First-principles data

crystal & space group & case & theory & remark & mean distance from C to 2 N neighbours (for the defect's C) [Å] \\
\hline
β-Si3N4 & P63/m & (C_Si + v_N) complex, C1-symmetric defect with net charge -2 & PBEsol at r2SCAN's lattice & further local modes may be missing & 1.450 \\